lanthanum lutetium aluminum oxide (LaLuAl2O6) (space group R32, No. 155)
functional: DFT-PBEsol
calculated electronic band gap: 4.8 eV

HfTiS4 (space group P3m1)
functional: hybrid DFT (HSE06)
calculated electronic band gap: 1.1 eV

AlB3N4 (space group P-6m2, No. 187)
functional: GW (G₀W₀@PBE)
calculated electronic band gap: 4.2 eV

zinc-blende Si0.5Ge0.5 (space group F-43m, No. 216)
functional: optB88-vdW
calculated electronic band gap: 0.8 eV
measured: Si0.5Ge0.5 (alloy, amorphous): optical gap 1.43 eV (film, hydrogenated a-Si,Ge:H, about 50 at.% Ge, magnetron sputtered, Tauc plot)

In2Al2PBi3 (space group Pmm2, No. 25)
functional: DFT-PBE
calculated electronic band gap: 0.0 eV

B2 cobalt monosilicide
functional: TPSS
calculated electronic band gap: 0.0 eV

VPF (space group Cmmm, No. 65)
functional: DFT-PBEsol
remark: not the ground state
calculated electronic band gap: 0.0 eV

InBN2 (space group P3m1)
functional: DFT-PBEsol
calculated electronic band gap: 0.2 eV

cubic KPbCl3
functional: DFT (LDA)
calculated electronic band gap: 1.9 eV

yttrium cadmium zirconium oxide (Y2CdZrO6) (space group P21/c, No. 14), +3% strain applied along the [100] axis
functional: HSE06@PBE
calculated electronic band gap: 3.3 eV

h-boron nitride, -2% strain applied along the [11-20] axis
functional: PBE0@PBE
remark: doubtful: the step to a band edge, which was taken from another method's bands, may not hold here
calculated electronic band gap: 5.6 eV
measured: unstrained BN (hexagonal, P63/mmc): band gap 6.4 eV (approximate)

Ca2CuSbO4 (space group P4/mmm), at 15 GPa
functional: DFT (LDA)
calculated electronic band gap: 0.0 eV

Bi5SbSeTe8, 2D slab
functional: PBE0@PBE
calculated electronic band gap: 1.8 eV

ordered Hf0.25Zr0.5Ti0.25Si (space group Pm, No. 6), (001)-plane biaxial strain: -3%, cell clamped out of plane
functional: DFT-PBE
calculated electronic band gap: 0.0 eV

Cu2ZnSnS4 (CZTS) (space group I-4, No. 82), +1% strain applied along the [001] axis
functional: DFT-PBE
calculated electronic band gap: 0.0 eV

lithium iron cobalt oxide (Li2FeCo3O8) (space group R3m, No. 160)
functional: DFT-PBEsol
calculated electronic band gap: 0.0 eV